crystal & symmetry & case & functional & remark & ⁴⁷Ti quadrupolar coupling constant [MHz] \\
\hline
rutile TiO2 & P42/mnm & F on O's site next to F on O's site, charge +1, spin 1/2, about C1 symmetry, nucleus: Ti with 6 O at 2.01 to 2.04 Å, with the most spin & r2SCAN on HSE06 geometries & not checked against measurements; this charge is never the stable one & 18.8 \\
tetragonal O3SrTi & No. 140 & Mn-for-Ti substitution (MnTi), charge 0, spin 3/2, about C1 symmetry, nucleus: Ti with 6 O at 1.87 to 2.04 Å, 3.87 Å from the atom with the most spin, mean of 3 alike & r2SCAN on HSE06 geometries & not checked against measurements; some of the distortion may be the host's own; its structure isn't quite that of the measured centre & 11.0 \\